Task: estimate the r²SCAN result for the (010) surface of Al2CO [Ima2] (7.8 Å film).
Answer: CBM depth below vacuum 3.41 eV

Task: estimate the HSE06@PBE result for the (11-20) surface of Al2AsSb [P3m1] (4.2 Å film).
Answer: CBM depth below vacuum 3.49 eV

Q: What does GGA-PBE give for the neutral O vacancy (V_O) in stishovite (SiO₂) [P4₂/mnm] (24 atoms/cell)?
A: The average outward breathing displacement of the defect's nearest neighbours is -0.041 Å and the maximum host-atom displacement is 0.085 Å.

Task: estimate the GGA-PBEsol result for rhombohedral KCsSBr₃I₃ [R3m].
Answer: calculated density 4.322 g cm⁻³, average nearest-neighbour interatomic distance 2.831 Å, lattice parameter along the a axis 7.633 Å, cell parameter along the c axis 18.84 Å, avg. distance from K to its 12 NNs 3.839 Å and avg. distance from Cs to its 12 NNs 3.828 Å

Task: estimate the GGA-PBEsol result for the (112̄0) surface of hexagonal CuRu₃ [P6̄m2] (film thickness 8.1 Å).
Answer: density of states within about 0.2 eV of the Fermi energy 1.190 states/eV per atom

Task: estimate the GGA-PBE result for the (010) surface of orthorhombic ordered NiSi₀.₅Ge₀.₅ [Pmc2₁] (film thickness 5.7 Å).
Answer: WF 4.38 eV

Q: What does GGA-PBE give for the (010) surface of cementite-type Pd₃P (film thickness 11.1 Å) (remark: doubtful: it includes the strain energy of another functional's geometry)?
A: The surface formation energy is 1.14 J/m².

Task: estimate the SevenNet-0 (machine-learned potential) result for TiMoGe2Si2 [F222].
Answer: volume 15.0 A^3/atom

Q: What does GGA-PBEsol give for orthorhombic Ga₇ZnPt₄Li₄ [Amm2] (mid pair)?
A: The minimum Zn–Zn separation is 4.304 Å.

Task: estimate the DFT-LDA result for Pb at the Ga position (Pb_Ga) (site 1 of 2) in trigonal ordered Ga₀.₅Al₀.₅N [P3m1] (1 of 8 replaced) (remark: doubtful: it includes the strain energy of another functional's geometry).
Answer: substitution energy E_sub 5.16 eV

Task: estimate the DFT-LDA result for a two-dimensional structure of 1T-PtSe₂ [P3̄m1] (2 monolayers).
Answer: CBM depth below vacuum 4.89 eV

Task: estimate the GGA-PBEsol result for monoclinic SiGeN₂O [Cc].
Answer: mixing energy relative to Ge₂N₂O and Si₂N₂O in the Cmc21 structure 1.241 meV atom⁻¹